1. In3BP4 (space group P-43m): PBEsol CBM effective mass 0.27 m_0
2. triclinic ordered Hf0.75Zr0.25O2 (space group P1): r²SCAN CBM effective mass 1.98 m_0